* β-phase Si3N4(0001) at coverages of 6.0 NH2 nm⁻² and 6.0 NH nm⁻², reaction N-H* + PO(OMe)3 → N-PO(OMe)2* + MeOH (first ligand exchange), 1.50 nm² cell: r2SCAN+rVV10 saddle-point distance R(H···O) of the bond formed in the reaction 1.57 angstrom, saddle-point distance R(P···N) of the bond formed in the reaction 1.79 angstrom, saddle-point distance R(N···H) of the bond broken in the reaction 1.07 angstrom, saddle-point distance R(P···O) of the bond broken in the reaction 2.19 angstrom, lower bound on the imaginary frequency of the transition state 254 cm-1